Simulation summary

TbAl4 (Imma) was studied in DFT (r2SCAN), where its average formation energy E_f for a vacancy set equals 1.06 eV. B4 Rh5 Sr2 (Fmmm) was studied in DFT (r2SCAN), where its shear modulus equals 87 GPa and its E-modulus equals 221 GPa.